Calculated properties

Crystal; Case; Theory; Hole effective mass (harmonic mean over directions) [m_e]
cyclohexasulfur (S); ε_biax = +2.25% in the (0001) plane; r²SCAN; 2.804